monoclinic HfO2, silicon-fluorine pair (Si_Hf–F_O), charge 0, spin 1/2, on the O site with 3 Hf at a mean 2.08 Å, about C1 symmetry, nucleus: Hf with 7 O at 2.03 to 2.24 Å, 3.48 Å from the atom with the most spin / DD-PBE0 on HSE06 geometries (remark: the isotropic part lacks core polarization) / Hf-177 isotropic HFCC: 9.30 MHz / axial part (A∥ − A_iso)/2 of the ¹⁷⁷Hf hyperfine tensor: 0.79 MHz